First-principles data

Cu2SnTe3 in Imm2, at 2 GPa; DFT (PBEsol); bulk modulus: 64 GPa
TaNbInC in P-3m1, trigonal; DFT (r2SCAN); bulk modulus: 176 GPa
Cd4MnPd5 in P4/mmm, tetragonal; SevenNet-l3i5 (machine-learned potential) (remark: not the ground state); bulk modulus: 110 GPa
YGeTaO6 in P-31c, trigonal, with the lattice vectors of YTiTaO6; SevenNet-l3i5 (machine-learned potential); bulk modulus: 140 GPa
Cs2PdF6 in Fm-3m, cubic, with the lattice vectors of Fr2PdF6; hybrid DFT (HSE06); bulk modulus: 11 GPa
MgAuZn2Ge in I4mm, tetragonal; DFT (r2SCAN); bulk modulus: 82 GPa
MgTiPt4Ga2 in Amm2, orthorhombic; MACE-MPA-0 (machine-learned potential); bulk modulus: 140 GPa
MgB2GeN4 in I-42m, tetragonal; SG4; bulk modulus: 250 GPa
PdCu5 in P-62m, hexagonal; DFT (r2SCAN); bulk modulus: 165 GPa
Ga4Al2P3As3 in Pm, monoclinic; PET-OMat-S (machine-learned potential); bulk modulus: 69 GPa
CoRhAs2 in Pmn21, orthorhombic; PET-OMat-S (machine-learned potential); bulk modulus: 148 GPa
Cu4CdSi2S7 in C2, monoclinic; MACE-MPA-0 (machine-learned potential); bulk modulus: 73 GPa
CdBe4S2Se3 in I-4m2, tetragonal; DFT (PBEsol); bulk modulus: 79 GPa
Co2VGeSi2 in P4/mmm; MACE-MPA-0 (machine-learned potential); bulk modulus: 212 GPa
TaPt6Sn in P4/mmm; DFT (PBEsol); bulk modulus: 246 GPa
Au7Pb in Fm-3m; hybrid DFT (HSE06); bulk modulus: 120 GPa
AlGaS2 in Cm; SevenNet-l3i5+D3(BJ) (machine-learned potential); bulk modulus: 41 GPa
CoBr3 in C2/m, monoclinic; rev-vdW-DF2; bulk modulus: 25 GPa
ZnCdSi2As4 in I-4; MACE-MPA-0 (machine-learned potential); bulk modulus: 68 GPa
Zr2AlO in P63/mmc; MACE-MPA-0 (machine-learned potential) (remark: doubtful: it relaxed to a cell whose proportions differ from the given one's by over 8%); bulk modulus: 140 GPa
Mo3Pt4Co in Cmm2; DFT (r2SCAN); bulk modulus: 270 GPa
Sr2AgZn2Sb3 in P63/mmc, at 0.5 GPa; DFT (PBEsol); bulk modulus: 50 GPa
Zr2Sn in P63/mmc, hexagonal; PET-MAD-S 1.6 (machine-learned potential); bulk modulus: 106 GPa
UAuAs2 in P4/nmm; PET-OMat-S (machine-learned potential); bulk modulus: 96 GPa
Ca4SSe3 in Cmmm; DFT (PBEsol); bulk modulus: 54 GPa
TiS in I41md, tetragonal; DFT (PBEsol); bulk modulus: 160 GPa
LuBiO2 in R-3m, rhombohedral; SevenNet-l3i5 (machine-learned potential); bulk modulus: 106 GPa
Ta3Mo4 in I4/mmm, tetragonal; PET-OMat-S (machine-learned potential); bulk modulus: 228 GPa
MgHg2ZnTe4 in I-4, on the lattice of CdHg2ZnTe4; DFT (PBEsol); bulk modulus: 41 GPa
In6AlSb7 in R3m; SevenNet-0 (machine-learned potential); bulk modulus: 39 GPa
Mo4Ag3 in Fmmm, orthorhombic; DFT (PBEsol); bulk modulus: 201 GPa
VNiGe in P-62m, hexagonal; SevenNet-l3i5 (machine-learned potential); bulk modulus: 176 GPa